Calculated properties

hexagonal InGaO3 (No. 194) was studied in r2SCAN+rVV10 with independent particles and HSE06's gap, where absorption reaches 1 per μm (remark: by direct transitions alone, 0.26 eV above the indirect gap), where its threshold energy hν for an absorption coefficient of 1 per micron equals 3.61 eV.

Within r2SCAN+rVV10, the cobalt niobium oxide CoNbO4 (No. 12) is found to have a lattice thermal conductivity along the most conductive direction at 300 K (BTE, r2SCAN) of 31.90 W m-1 K-1 and a ΔκL/κL from natural to isotopically pure composition (r2SCAN+vdW, 300 K) of 0.11 %.

the silver zinc indium sulfide AgZn2InS4 (No. 82) (temperature: 900, bands: hse06, carriers: holes, doping: 19) was studied in phonons at Γ and the response to a field (r2SCAN), where its zero-frequency dielectric constant ε(0) given to AMSET equals 9.2 and its effective polar phonon energy equals 37 meV.

Within r²SCAN, the strontium palladium arsenide Sr3Pd2As3 (No. 63) is found to have a B0 of 58 GPa.

Within Boltzmann equation in r2SCAN, with S's mass set to 79, the mercury beryllium sulfide HgBeS2 (No. 122) (temperature: 300, mass of: S, mass: 79.0) is found to have a relative coherence contribution to the lattice thermal conductivity at 300 K (BTE, r2SCAN, one element's mass changed) of 8.00 %, a four-phonon contribution to the total scattering rate of heat-carrying phonons at 300 K with one element's mass modified (BTE, r2SCAN) of 22.0 %, a phonon MFP at 50% κL accumulation at 300 K from the r2SCAN BTE with the atomic mass of one element modified of 56.4 nm, a r2SCAN phonon thermal conductivity in the a direction at 300 K from Boltzmann transport theory with one element's mass artificially altered of 1.97 W m-1 K-1, a κl,b (300 K, BTE, r2SCAN, mass substitution on one element) of 1.97 W m-1 K-1 and a c-axis lattice thermal conductivity at 300 K from the Boltzmann transport equation in r2SCAN with the atomic mass of one element altered of 1.59 W m-1 K-1.

The (310) face of DyAsO4 (No. 141) was studied in r²SCAN, where its surface formation energy equals 0.91 J/m^2.

the zirconium aluminum oxide Zr3AlO (No. 63) was studied in r2SCAN, from the optical spectrum, where its conduction-electron plasma energy equals 3.61 eV.

Within r²SCAN, the Sc-Mg-Al compound Sc3Mg4Al (No. 229) is found to have a magnetic moment of 0.00 μB per atom.